Computed values

Crystal & Space group & System & Method & Result \\
\hline
tantalum molybdenum nitride TaMoN$_2$ & Imm2, #44 & - & PBE & theoretical electronic band gap 0.0 eV \\
Al$_2$PAs & R3m, #160 & +0.75% axial strain in the [11-20] direction & PBE & strain energy 0.422 meV/atom; applied uniaxial stress (σ > 0 for tension) 0.843 GPa \\